Simulation summary

monoclinic Ti₅SnC₆ (C2/m) / PBE / average distance from the C site to its 6 nearest neighbors 2.207 Å